Simulation summary

r2SCAN molecular dynamics run on restructured form of amorphous Al₂O₃ with F, one impact of a neutral 35 eV Ar atom, incident along the surface normal, aim point 0.1 Å from the topmost Al, trajectory 0.84 Å from F (1.3 Å above the top) and 0.10 Å from a top Al, T = 0 K, depth measured down from the topmost host atom (negative above) (remark: one trajectory, not a mean; a learned potential made the glass) finished: potential energy change at 31.2 fs = 8.53 eV, potential energy change at 46.4 fs = 11.10 eV, potential energy change at 66.8 fs = 16.30 eV, potential energy change at 93.5 fs = 18.31 eV, potential energy change at 118.8 fs = 16.26 eV, potential energy change at 142.5 fs = 16.36 eV
RPBE//r2SCAN+rVV10 run on otherwise clean (110)-oriented InSb surface, reaction Cl* + H* → HCl(g) (recombinative desorption) at two bonded surface atoms (In-Cl and Sb-H), in-plane supercell area 1.80 nm² (remark: not checked against measurements) finished: ΔE to the non-interacting products (reaction energy) = 0.51 eV, E_rxn, adsorbed final state, no desorption = 0.45 eV, E_des of the gaseous product = 0.06 eV
r2SCAN on r2SCAN+rVV10 geometries run on clean Si(111) 2×2, adatom/rest-atom reconstructed, O atom (in ClMoO2; bonded to Mo, and to Si of the surface; one of 2 alike) of reacted MoO2Cl2 (split into ClMoO2 (on Si) and Cl (on Si)), surface coverage 0.65 nm⁻² (remark: the real surface's full reconstruction is left out; other products may be lower) finished: O Bader charge (ground state) = -1.34 e, full span of initial-state O 1s XPS shifts within the set of like atoms (highest − lowest) = 0.11 eV
HISS + transition-state theory with a kT/h prefactor run on O-vacancy defect near the interface of an amorphous Al₂O₃ film on amorphous SiO₂, 6.1 Å into the amorphous SiO2 from interface 1, total charge 0, reaction: among the atoms of Si-Si + HF, a step that breaks F-H and forms Si-H and Si-F (remark: one path at one site in one model; a more direct path may be much lower; may include a change elsewhere in the stack; not checked against measurements) finished: base-10 logarithm of the reverse rate constant (s⁻¹) including zero-point energy at 125 °C = -44.1, base-10 logarithm of the reverse rate constant (s⁻¹) including zero-point energy at 400 °C = -20.6
rev-vdW-DF2 run on clean AlN(10-10), band of the N-H stretch of NH bonded to Al and N (one mode per cell) at the reacting site after the step N2H4(g) → N2H3* + H* (at two bonded surface atoms (bare Al and bare N)), 1.2 nm² cell (remark: not checked against measurements; the product may have lower forms) finished: infrared intensity I⊥ (per cell, field perpendicular to the surface plane) = 0.2 km/mol
r2SCAN on HSE06 geometries run on wurtzite gallium nitride, Nb incorporated on the Ga sublattice, charge +1, spin 1/2, about C1 symmetry, nucleus: Ga with 4 N at 1.92 to 1.97 Å, 3.24 Å from the atom with the most spin (remark: the isotropic part lacks core polarization; in a test radical the isotropic part was over 25% off the all-electron value) finished: isotropic hyperfine parameter a(⁶⁹Ga) = 105 MHz, b(⁶⁹Ga) (axial hf term, A∥ = a + 2b) = 4.05 MHz
ωB97M-V/C-PCM//B3LYP-D4 run on the aqueous reaction HCl + Al(OH)2(NHAlCl2(H2O))(H2O) → Al(OH)2(NH2)(H2O) + AlCl3(H2O), undissociated molecules at 1 mol/L in pure water, no explicit solvent (remark: checked against only a few measurements) finished: G(products) − G(reactants) at 25 °C = -42.0 kJ mol⁻¹
optB88-vdW//rev-vdW-DF2 run on atomic O adsorbed on Hf/N-terminated HfN(100) (remark: the same calculation in rev-vdW-DF2 missed its lab check) finished: E_f (vs. H₂O(g), H₂(g)) = -1.42 eV
r2SCAN+rVV10 run on (011̄2) surface of α-AlF₃ at its hexacoordinate site, ligand transfer F* + AlCl(CH3)2 → CH3* + AlFCl(CH3), which hands CH3 to a top Al atom (originally bonded to 6 F; already with 2 CH3 in place of as many F), 1.92 nm² slab cell (remark: not checked against measurements; other bonds change too) finished: ΔEr from isolated reactants to desorbed products = 0.71 eV, reaction energy from the separated reactants to the adsorbed products, before desorption = -1.69 eV, desorption energy (E_des) of the gas-phase product = 2.40 eV
r2SCAN+rVV10 run on hydroxylated β-Ga₂O₃(010) with 5.8 terminal and 5.8 bridging OH/nm², reaction O-In(NMe2)2* + H2O → O-In(NMe2)(OH)* + HNMe2 (co-reactant's ligand exchange; following O-H* + In(NMe2)3 → O-In(NMe2)2* + HNMe2; the grafted In is bonded to one O and two OH of the surface), in-plane supercell area 1.37 nm² (remark: not checked against measurements) finished: precursor-state adsorption energy before reaction (negative = bound) = -0.84 eV, reaction energy ΔE, separated reactants → separated products, at the most favorable site found = -0.70 eV, reaction energy from separated reactants to adsorbed products, before desorption = -1.25 eV
r2SCAN+rVV10 run on single W adatom on Mo(110) with Mn in a quarter of its top layer (remark: this method missed its lab check on metal adatoms; the added element's arrangement is assumed) finished: adsorption energy relative to the free atom (negative = bound) = -6.160 eV
r²SCAN run on BAs (F-43m) with Si replacing 1.56% of the As atoms (5.7×10²⁰ cm⁻³), neutral dopants on a regular lattice, r2SCAN cell of the dopant-free crystal, SOC off (remark: not checked against measurements) finished: hole Fermi energy measured down from the top of the valence band = 0.246 eV, EC − EF = 1.572 eV
r2SCAN on r2SCAN+rVV10 geometries run on slab model of the cubic ZrO₂ (111) surface (Fm-3m, free-standing, 5 cation layers), each face with 2 O exchanged for NH per 45 Å² (remark: not checked against measurements; the film left that phase as it relaxed, and what it became depends on the search; the bare film was held to its symmetry) finished: total-energy change per substitution of NH for O on the bare film, with uptake of NH₃ and release of H₂O (negative when energetically favoured) = 0.851 eV
r²SCAN run on cubic tantalum nitride (TaN) in Fm3̄m, (1 1 0) facet, Ta-terminated side of a relaxed 15.5 Å, 1×1 slab whose other side ends in N, cut splitting one plane between the faces, Ta at 0.13 Å depth below the outermost atom (remark: in r2SCAN the structure is unstable, or nearly so, even before it's strained; may depend on the slab's thickness; r2SCAN probably overstates the clean faces' magnetism; the clean faces are a reconstruction, which may need heat to form; the slab may have begun to change phase, so it may depend on the thickness; the slab has begun to turn into another phase) finished: z − z_bulk (z along the outward surface normal) = -0.31 Å, lateral displacement relative to the bulk-terminated position = 0.19 Å, Bader charge = 0.76 e, shortest tantalum-nitrogen distance = 2.191 Å
rev-vdW-DF2 run on gaseous Co(C13H24N2)(CH2SiMe3)2 (C13H24N2 has SMILES Cc1c(C)[n+](C(C)(C)C)[c-]n1C(C)(C)C, CH2SiMe3 has SMILES C[Si](C)(C)[CH2-]), from the crystal with space group P21/c, 4 formula units per primitive cell finished: dipole moment = 8.58 D, average length of the Co–C bonds = 1.997 Å
r²SCAN run on zincblende indium phosphide, pair made of Se incorporated on the P sublattice and Be incorporated on the In sublattice, in the q = 0 charge state finished: mean Bader charge per atom for 3 P atoms lying 2.8 Å from the defect center = -1.07 e, mean Bader charge per atom for 3 In atoms lying 3.4 Å from the defect center = 0.85 e, mean Bader charge per atom for 5 In atoms lying 4.2 Å from the defect center = 0.82 e, mean Bader charge per atom for 3 In atoms lying 5.0 Å from the defect center = 0.82 e, mean Bader charge per atom for 2 P atoms lying 5.4 Å from the defect center = -0.82 e